Calculated properties

GGA-PBEsol gives a neutral Y monovacancy (V_Y) in YLaO3 in P3m1, #156 (30-atom cell, from the pure elements) a formation enthalpy of 12.78 eV.
GGA-PBE gives a neutral S-on-Se antisite defect (S_Se) in ordered ZnS0.5Se0.5 in P-4m2, #115 (32-atom cell, from the pure elements) a formation enthalpy of -0.20 eV.
GGA-PBEsol predicts that a neutral O monovacancy (V_O) in PbFCl-type SmOCl (24-atom cell, from the pure elements) has a formation enthalpy of 2.88 eV.
GGA-PBEsol predicts that the neutral Cu interstitial (Cu_i) in Ge2BiSb3Te8 in Pm, #6 (28-atom cell, from the pure elements) has a formation enthalpy of 0.51 eV.
GGA-PBEsol gives a neutral Ga vacancy (site 1 of 2) in CaGa4O7 in C2/c (24-atom cell, from the pure elements) (remark: doubtful: it includes the strain energy of another functional's geometry) a formation enthalpy of 9.59 eV.
PET-OMat-S (machine-learned potential) gives a neutral Au monovacancy (V_Au) in CuAuNi2Fe2 in Pm, #6 (36-atom cell, from the pure elements) a formation enthalpy of 0.91 eV.
r²SCAN predicts that a neutral N monovacancy (V_N) in ordered Hf0.5Zr0.5N in P-6m2, #187 (36-atom cell, from the pure elements) has a formation enthalpy of 3.80 eV.
GGA-PBE gives a neutral Hf monovacancy (V_Hf) in TiHf2C3 in P-3m1, #164 (24-atom cell, from the pure elements) a formation enthalpy of 9.08 eV.